At the PET-OMat-S (machine-learned potential) level, Ga6 Nb1 Ta1 [No. 123] shows a K0 of 126 GPa.